SnPdMg5 (P4/mmm) was studied in DFT (r2SCAN), where its formation enthalpy equals -0.34 eV/atom.
Within r2SCAN+D3(BJ), SbNO (P32) (remark: doubtful: it includes the strain energy of another functional's geometry) is found to have a formation enthalpy of -0.10 eV/atom.
TiHf2Zr3Ge2Si (Amm2) was studied in rMS-RPBEl, where its formation enthalpy equals -0.78 eV/atom.
Within DFT (PBEsol), YAsS2 (Cm) is found to have a formation enthalpy of -1.29 eV/atom.
Within hybrid DFT (HSE06), Fr2CuAgO4 (Amm2) is found to have a formation enthalpy of -0.69 eV/atom.
Sc2Se2Te (Immm) was studied in OFR2 (remark: doubtful: it includes the strain energy of another functional's geometry), where its formation enthalpy equals -1.65 eV/atom.
Ta3NbN2 (P3m1) was studied in DFT (r2SCAN), where its formation enthalpy equals -0.91 eV/atom.
TiSi5Mo2Ru4 (I4/mmm) was studied in DFT (r2SCAN), where its formation enthalpy equals -0.55 eV/atom.
Sn2Zn2La3 (Immm) was studied in TM, where its formation enthalpy equals -0.68 eV/atom.
Within PET-OMAD-S (machine-learned potential), ZnRhTi2 (Fm-3m) is found to have a formation enthalpy of -0.42 eV/atom.
Ge7S3Se4 (R3m) was studied in DFT-LDA, where its formation enthalpy equals -0.27 eV/atom.
Within LAK, Al3In3NP5 (P3m1) (remark: doubtful: it includes the strain energy of another functional's geometry) is found to have a formation enthalpy of -0.48 eV/atom.
HfNb3Sn2 (Amm2) was studied in hybrid DFT (HSE06), where its formation enthalpy equals -0.24 eV/atom.
Within DFT (r2SCAN), NbW4Ta2 (R-3m) is found to have a formation enthalpy of -0.07 eV/atom.
Within hybrid DFT (HSE06), Cd3SeC3 (P-6m2) is found to have a formation enthalpy of 0.79 eV/atom.
Within DFT (PBEsol), ZrMgF6 (Fm-3m) is found to have a formation enthalpy of -3.71 eV/atom.
Within AM05, Ta2BaP2 (I4/mmm) is found to have a formation enthalpy of -0.82 eV/atom.
Within PET-MAD-S 1.6 (machine-learned potential), AuNaTe (P63mc) (remark: doubtful) is found to have a formation enthalpy of -0.62 eV/atom.
Within DFT (PBEsol), Al4V4Nb3Ta (Pmm2) is found to have a formation enthalpy of -0.19 eV/atom.
MgGeP2 (I-42d) was studied in DFT (PBEsol), where its formation enthalpy equals -0.30 eV/atom.
YLaO2H2 (P-4m2) was studied in MACE-MPA-0 (machine-learned potential), where its formation enthalpy equals -2.37 eV/atom.
Within DFT (r2SCAN), TiZrGe (P-62m) is found to have a formation enthalpy of -0.83 eV/atom.
Within TM, Be2Si2BiSb3 (C2) (remark: doubtful: it includes the strain energy of another functional's geometry) is found to have a formation enthalpy of 0.19 eV/atom.
Within hybrid DFT (HSE06), Ag2AcLaSe4 (P2/m) is found to have a formation enthalpy of -1.44 eV/atom.
KNaZn2As2 (P-3m1) was studied in DFT (r2SCAN), where its formation enthalpy equals -0.58 eV/atom.
ScNaTe2 (P-421m) was studied in DFT-LDA, where its formation enthalpy equals -1.10 eV/atom.
InAgAuCu (I-4m2) was studied in MACE-MPA-0 (machine-learned potential), where its formation enthalpy equals -0.05 eV/atom.
VAlO4 (C2/m) was studied in DFT (r2SCAN), where its formation enthalpy equals -2.84 eV/atom.
Mg5GaSn (P4/mmm) was studied in PET-OMAD-S (machine-learned potential), where its formation enthalpy equals -0.13 eV/atom.
Within DFT (PBEsol), CaSr3Sb4N4 (Cm) is found to have a formation enthalpy of -0.55 eV/atom.
HgAg2GeSe4 (I-4) was studied in SCAN (remark: doubtful: it includes the strain energy of another functional's geometry), where its formation enthalpy equals -0.21 eV/atom.
Within r2SCAN+rVV10, In5GaP4As2 (P3m1) is found to have a formation enthalpy of -0.35 eV/atom.